First-principles data

gaseous BH(PH3)⁺, doublet, cation of: hydrido(phosphine)boron by ωB97X-D3(BJ) -> distance from the boron centre to a ligand hydrogen atom 1.181 Å, R_B–P 1.916 Å, angle between the B–H and B–P bonds 135 degrees
the gas-phase addition RuO4 + BH3 → RuH(O)3(BH2O) by ωB97X-D3(BJ) (remark: a species has a lower, rearranged form) -> B···H separation in the product after cleavage of this bond 2.38 Å, product Mayer bond order for the broken boron–hydrogen bond 0.00, distance between the newly bonded Ru and H atoms in the product 1.58 Å, Mayer bond order between the newly bonded Ru and H atoms in the product 0.85, distance between the newly bonded B and O atoms in the product 1.34 Å, Mayer bond order between the newly bonded B and O atoms in the product 1.28
gaseous BH(OH), name: hydrido(hydroxo)boron by ωB97X-D3(BJ) -> distance from the boron centre to a ligand hydrogen atom 1.202 Å, R_B–O 1.339 Å, angle between the B–H and B–O bonds 121 degrees
gaseous BH2(CO)⁻, singlet, anion of: carbonyldihydridoboron by ωB97X-D3(BJ) -> distance from the boron centre to a ligand hydrogen atom 1.208 Å, R_B–C 1.428 Å, angle between the B–C and B–H bonds 118 degrees, angle between two B–H bonds 123 degrees
gaseous BHFCl⁻, doublet, anion of: chlorofluoroborane by ωB97X-D3(BJ) (remark: the ion is at best metastable) -> R_B–H 1.216 Å, R_B–F 1.398 Å, R_B–Cl 1.910 Å, angle between the B–Cl and B–F bonds 110 degrees, angle between the B–Cl and B–H bonds 111 degrees, angle between the B–F and B–H bonds 115 degrees
gaseous BH2F by PBE0-D3(BJ) -> R(B-H) 1.20 Å, R(B-F) 1.32 Å
gaseous BH3(OMe2) by PBE0-D3(BJ) -> B-H bond distance, center to ligand 1.206 Å, B-O bond distance, center to ligand 1.630 Å, IAO partial charge of the central B atom -0.32 e, q_Bader(B), central atom 1.88 e
pre-reaction complex of the gas-phase ligand exchange SiH3N(CH3)2 + BCl3 → SiH2ClN(CH3)2 + BHCl2, calculated as a singlet by ωB97X-D3(BJ) -> d(B–H) for the bond formed by the reaction 3.06 Å, Mayer bond order of the new B–H bond made by the reaction 0.00
gaseous BHMeCl, name: chloro(methyl)borane by ωB97X-D3(BJ) -> distance from the boron centre to a ligand hydrogen atom 1.194 Å, R_B–C 1.556 Å, R_B–Cl 1.755 Å, angle between the B–C and B–Cl bonds 121 degrees, angle between the B–C and B–H bonds 123 degrees, angle between the B–Cl and B–H bonds 116 degrees
gaseous BHEt⁻, singlet, anion of: ethylhydridoboron by ωB97X-D3(BJ) (remark: a ground state's spin is unsure) -> distance from the boron centre to a ligand hydrogen atom 1.240 Å, distance from the boron centre to a ligand carbon atom 1.599 Å, angle between the B–C and B–H bonds 106 degrees
gaseous BHMe2, name: dimethylborane by ωB97X-D3(BJ) -> distance from the boron centre to a ligand hydrogen atom 1.204 Å, distance from the boron centre to a ligand carbon atom 1.566 Å, angle between two B–C bonds 123 degrees, angle between the B–C and B–H bonds 119 degrees
gaseous BH(NHMe)2, name: bis(methylamino)borane by ωB97X-D3(BJ) -> distance from the boron centre to a ligand hydrogen atom 1.203 Å, distance from the boron centre to a ligand nitrogen atom 1.415 Å, angle between the B–H and B–N bonds 119 degrees, angle between two B–N bonds 122 degrees
gas-phase addition Ta((CH3)3CN)(N(CH3)2)3 + BH3 → TaH(BH2NC(CH3)3)(N(CH3)2)3 by ωB97X-D3(BJ) -> B···H separation in the product after cleavage of this bond 3.21 Å, product Mayer bond order for the broken boron–hydrogen bond 0.00, distance between the newly bonded Ta and H atoms in the product 1.77 Å, Mayer bond order between the newly bonded Ta and H atoms in the product 0.99, distance between the newly bonded B and N atoms in the product 1.37 Å, Mayer bond order between the newly bonded B and N atoms in the product 1.39
gaseous BH2(NCO) by PBE0-D3(BJ) -> B-H bond distance, center to ligand 1.192 Å, B-N bond distance, center to ligand 1.404 Å, IAO partial charge of the central B atom 0.12 e, q_Bader(B), central atom 2.03 e
gaseous BH3(NMe3) by PBE0-D3(BJ) -> B-H bond distance, center to ligand 1.214 Å, B-N bond distance, center to ligand 1.630 Å, IAO partial charge of the central B atom -0.41 e, q_Bader(B), central atom 1.84 e
gas-phase ligand-exchange reaction B(CH3)3 + BH3 → BH(CH3)2 + BH2CH3 by ωB97X-D3(BJ) -> B-H distance (new bond, first product) 1.21 Å, B–H Mayer bond order in the first product (new bond) 0.98, B Hirshfeld charge (first product) 0.19 e, new B–C bond length in the second product 1.56 Å, MBO(B–C) for the new bond in the second product 1.16, Hirshfeld atomic charge of B in the second reaction product 0.18 e